[PBEsol] trigonal PtAgNaF6 (P312): modulus of rigidity (Hill average) = 7.79 GPa, modulus of elasticity (Hill average) = 21.27 GPa, C11 = 54.80 GPa, C12 = 37.43 GPa, C13 = 16.30 GPa
[r²SCAN+D4+SOC] Cd3Hg3Se5Te (P3m1), -1.5% biaxial strain in the (10-10) plane: ΔE vs. the undeformed cell = 2.715 meV atom⁻¹, average in-plane stress (tensile positive) = -0.974 GPa